Formula & Symmetry & Theory & Volume [Å3/atom] \\
\hline
Mn2RbCs2Br7 & I4/mmm & r2SCAN+U+rVV10 & 33.6 \\